{"compound": "isolated GaN(0001) slab of 7 cation planes built from the P6_3mc wurtzite phase", "system": "2×2 cell, with 3 × (OH⁻ added on the positive face and H⁺ added on the negative face), doped with 1 In for Ga per 35 Å² cell, dopants in the outermost cation layer at the polarization's positive face", "method": "r2SCAN+rVV10", "remark": "not checked against measurements", "mean effective coordination number of In": 5.4, "mean bond length of In [Å]": 2.218, "mean Bader charge of In [e]": 1.80, "mean change in the bond vectors far from the dopants [Å]": 0.00}